We ran r2SCAN+rVV10 on Li2InAlS4 [P-42m] and found that its net magnetic moment μ is 0.00 μB/atom.
We ran r2SCAN on barium borate [Pbcn, orthorhombic] and found that its net magnetic moment μ is 0.00 μB/atom.
When LiN [I-4m2, tetragonal] is calculated with r2SCAN, the net magnetic moment μ is 0.00 μB/atom.
When Sr2TmNbO6 [Imm2, orthorhombic] is calculated with r2SCAN (remark: 4f moments left out), the net magnetic moment μ is 0.00 μB/atom.
When NaLiAl2S4 [Pc, monoclinic] is calculated with r2SCAN, the net magnetic moment μ is 0.00 μB/atom.
When MnUF7 [Imma, orthorhombic] is calculated with r2SCAN+U, the net magnetic moment μ is 0.67 μB/atom.
When YFe3CoB4 [P21/m, monoclinic] is calculated with r2SCAN, the net magnetic moment μ is 0.28 μB/atom.
We ran r2SCAN on Li2AuP [Cmcm, orthorhombic] and found that its net magnetic moment μ is 0.00 μB/atom.
We ran r2SCAN on LiPbGaF6 [P-31c, trigonal] and found that its net magnetic moment μ is 0.00 μB/atom.
When GdTi2Os4B [P2/m, monoclinic] is calculated with r2SCAN, the net magnetic moment μ is 0.87 μB/atom.
We ran HSEsol on NaAgCl4 [P21/c] and found that its net magnetic moment μ is 0.00 μB/atom.
We ran r2SCAN+U on Sr3CoO5 [P-43m] and found that its net magnetic moment μ is 0.00 μB/atom.